Simulation summary

We ran r²SCAN on an interstitial H atom (H<sub>i</sub>) in quartz-type germanium(IV) oxide and found that its metastable (+1/0) thermodynamic transition level above the valence band edge is 4.15 eV.
When the (110) surface of LaNi4Sn (space group Cmmm) (ending in LaNi over Ni) is calculated with r²SCAN, the work function is 3.08 eV.
We ran r²SCAN on the tetragonal La2Pd3ZnSn4(112) surface (space group P-4m2, #115) (terminated by PdSn over La2PdZnSn2) and found that its surface relaxation Δz of the outer Sn atoms (relative to the slab center, outward positive) is -0.03 Å and its surface relaxation Δz of the outer Pd atoms (relative to the slab center, outward positive) is -0.57 Å.
When Sb on Sn's site in MgSn(BO3)2 (space group R-3) is calculated with r²SCAN with HSE06 band edges, the 300 K emission peak width (FWHM) for capture of a VBM hole by the -1 charge state is 0.79 eV.
We ran r²SCAN with HSE06 band edges on P on the Sn site (P<sub>Sn</sub>) in chalcopyrite zinc tin diphosphide (space group No. 122) and found that its zero-phonon line for hole capture in charge state 0 is 1.26 eV, its d<sub>FC</sub> (hole capture, initial charge state 0) is 0.22 eV, its ⟨ħω⟩ (h⁺ capture, initial q = 0) is 32 meV, its lower bound on the Huang–Rhys factor S for hole capture in charge state 0 is 7.0, its crossing-point barrier for nonradiative multiphonon hole capture by the center in charge state 0 is 1.21 eV and its emission maximum assuming radiative hole capture by a center of charge 0 is 1.04 eV.
When a (110)-oriented surface of NaZn13-type LaCu<sub>13</sub> (terminated by LaCu over Cu and, on the other side, terminated by Cu over 2 Cu) is calculated with r²SCAN, the average surface energy is 1.58 J/m² and the mean direction-averaged surface stress (tensile positive) is 1.1 N/m.
When a C dopant on an O site (C<sub>O</sub>) in α-anhydrous magnesium sulfate (8f site at (0, 0.25, 0.06)) is calculated with r²SCAN with HSE06 band edges, the photoluminescence linewidth at 300 K for recombination of a conduction-band electron with the defect in charge state +1 is 0.89 eV.
When C on O's site in SnTaO3 (space group C2) (site 4c at 0.14 0.03 0.33, in the growth that favours it most) is calculated with r²SCAN with HSE06 band edges, the formation energy with the Fermi level at midgap is 3.75 eV.